a-InGaZnO4 (cooling rate 270 K/ps), Ga atom (bonded to 4 O; 2.63 Å from the defect) at interstitial H (charge +1; as a hydroxyl; nearest metals Zn at 2.4 Å, Zn at 2.5 Å, Ga at 2.6 Å, In at 2.8 Å and Zn at 2.8 Å)
functional: DFT (r2SCAN)
remark: not checked against measurements; a learned potential made the glass; includes a lasting rearrangement of the glass; without the cell's charged background, about 0.2 eV higher per unit of positive charge; with the core hole its sign may differ
initial-state ΔBE(Ga 1s) vs. the Ga mean in the defect-free film: -0.19 eV
ΔE_B(Ga 1s, initial state) with respect to the same site in the defect-free cell: -0.14 eV